Simulation summary

interstitial oxygen in amorphous indium zinc oxide (In:Zn = 1:2), charge -2, as an oxide ion, with O bonded to Zn at 2.01 Å, Zn at 2.02 Å, In at 2.16 Å, In at 2.21 Å by r2SCAN meta-GGA (remark: a learned potential made the glass) → highest defect-mode frequency in the harmonic, fixed-host approximation 551 cm^-1, net Bader charge of that oxygen atom -1.30 e